First-principles data

Crystal	Symmetry	System	Functional	Remark	Result
Y2PTe	R-3m	(11-20) surface, 8.1 Å film	GAM	-	work function Φ 3.30 eV
Pb$_2$SnSTe$_2$	P3m1, no. 156	-	r2SCAN meta-GGA	-	CBM effective mass 0.16 m_0
Mn$_2$Rh$_3$Ge (010) surface	Cmmm, no. 65	12.8 Å film	r2SCAN meta-GGA	-	density of states within about 0.2 eV of the Fermi energy 0.437 states/eV per atom; DOS spin polarization near E$_F$ 34.11 %; maximum site-projected spin moment 4.237 μ_B
Sn3Ge5Si4	Cm	Sb substituting for Sn (next to 3 Ge and 1 Sn), 1 in 9	rMS-RPBEl	doubtful: it includes the strain energy of another functional's geometry	substitution energy 0.33 eV
β-InSe	-	Al$_{Se}$ defect, 1 in 16	HSE06+D3(BJ)	doubtful	net μ$_{spin}$ per cell 1 μ_B; maximum site-projected spin moment 0.099 μ_B
BiAlO$_3$	-	slab model of the (001) surface, about 10 Å thick (on the ordered crystal's own axes), with La for the outermost Bi	r2SCAN meta-GGA	-	electron affinity (EA) 2.19 eV
Mo2S8TiW	P3m1, no. 156	Nb-for-Mo substitution (site 1 of 2), substituted fraction x = 1/6	DFT (PBEsol)	-	density of states within about 0.4 eV of the Fermi energy 0.212 states/eV per atom
Y3Co2Ni	P4/mmm	(110) surface, 4.7 Å film	HSE06 hybrid DFT	doubtful	density of states within about 0.2 eV of the Fermi energy 0.484 states/eV per atom
Mg6Ga5N	R-3c	neutral Ga-on-Mg antisite, 24-atom cell, from the pure elements	DFT (PBEsol)	-	defect formation enthalpy ΔH$_f$ 0.89 eV
DyMn2Ge2	I4/mmm	(100) surface, 7.8 Å film	PBEsol+SOC	-	net magnetic moment μ 1.78 μB/atom
HoNi2Ge2	I4/mmm	-	PBEsol+SOC	not the ground state	net magnetic moment μ 0.71 μB/atom
AgCu$_2$	C2/m, no. 12	neutral V$_{Cu}$ defect (site 2 of 3), 36-atom cell, Ag-rich	HSE06 hybrid DFT	doubtful: it includes the strain energy of another functional's geometry	defect formation enthalpy ΔH$_f$ 0.75 eV